We ran hybrid DFT (HSE06) on YBiAl2O6 (space group R3, #146) and found that its average volume per atom is 10.5 Å^3/atom.